rhombohedral Y8GeSe3S3 (space group R-3m) / HISS / electronic DOS in a window of about ±0.4 eV centered on the Fermi energy 0.346 states/eV per atom